Simulation summary

When Co4CuIn3 (P4/mmm) is calculated with DFT (r2SCAN), the bulk modulus is 126 GPa.
We ran DFT-PBEsol on Nb8Ga (I4/mmm) and found that its bulk modulus is 180 GPa.
We ran DFT (r2SCAN) on Ti5Pb (Cmmm) and found that its bulk modulus is 112 GPa.
We ran MACE-MPA-0 (machine-learned potential) on TiIr4Cu (F-43m) and found that its bulk modulus is 223 GPa.
We ran PET-OMat-S (machine-learned potential) on Cr2PtCu (P4/mmm) and found that its bulk modulus is 238 GPa.
When PbZnTe2 (R3m) is calculated with PET-OMat-S+D3(BJ) (machine-learned potential), the bulk modulus is 24 GPa.
We ran PET-MAD-S 1.6 (machine-learned potential) on Al5N3PAs (R3m) and found that its bulk modulus is 130 GPa.
When VFe6Ir (P4/mmm) is calculated with SevenNet-0 (machine-learned potential), the bulk modulus is 192 GPa.